Task: estimate the r2SCAN+rVV10 with HSE06 band edges result for LaCuO₂(011̄2) (R3̄m) contacted by TaN(100) (Fm3̄m) (remark: this method failed a lab check: a barrier's change between two metals on one substrate).
Answer: electron barrier 0.880 eV and hole barrier 2.94 eV

Task: estimate the r2SCAN+rVV10 with HSE06 band edges result for PbBrF(001) (P4/nmm)/BaTiO₃(100) (P4mm).
Answer: valence offset (film less substrate) -1.02 eV and conduction offset (film less substrate) -1.04 eV

Task: estimate the r2SCAN+rVV10 result for CoSi(100) (P2₁3) on a CdZnTe₂(001) (P4̄m2) [zincblende (100)] substrate (remark: this method failed a lab check: work of separation).
Answer: work of separation 1.24 J/m²

Task: estimate the r2SCAN+rVV10 with HSE06 band edges result for CsCl(110) (Pm3̄m)/CuInSe₂(110) (I4̄2d).
Answer: valence offset (film less substrate) -3.30 eV and conduction offset (film less substrate) 2.55 eV

Task: estimate the r2SCAN+rVV10 with HSE06 band edges result for Cs₂SnCl₆(110) (Fm3̄m)/BaSnO₃(110) (Pm3̄m).
Answer: valence offset (film less substrate) -0.878 eV and conduction offset (film less substrate) 0.457 eV

Task: estimate the r2SCAN with HSE06 band edges result for Tc₃Ag deposited on amorphous Al₂O₃ (remark: a learned potential made the glass; doubtful).
Answer: hole barrier 4.31 eV

Task: estimate the r2SCAN with HSE06 band edges result for a WSi₂ contact to Si(100), with Sb segregation (remark: this method failed a lab check: a barrier's change on adding atoms).
Answer: electron barrier 0.421 eV and hole barrier 0.698 eV

Q: What does r2SCAN+rVV10 give for Im-3m W(100) on Fm-3m BaO(100), fit 2 (remark: this method failed a lab check: work of separation)?
A: The work of separation is 1.50 J/m².

Task: estimate the r2SCAN+rVV10 with HSE06 band edges result for Ag₃PSe₄(010) (Pmn2₁)/GaAs(111)B (F4̄3m).
Answer: valence offset (film less substrate) -0.310 eV and conduction offset (film less substrate) -0.288 eV

Q: What does r2SCAN+rVV10 give for HgCdTe₂(001) (P4̄m2) [zincblende (100)] on a CaSc₂O₄(001) (Pnma) substrate?
A: The work of separation is 0.501 J/m², the shortest distance across is 2.49 Å and the interface dipole is 0.355 eV.

Task: estimate the r2SCAN+rVV10 result for Mo(110) (Im3̄m) on a SrNb₂O₆(010) (P2₁/c) substrate.
Answer: shortest distance across 2.08 Å and interface dipole 1.16 eV

Task: estimate the r2SCAN+rVV10 result for CdSe(101̄0) (P6₃mc) on a La₂Si₂O₇(100) (P2₁/c) substrate.
Answer: work of separation 0.573 J/m², shortest distance across 2.27 Å and interface dipole 2.48 eV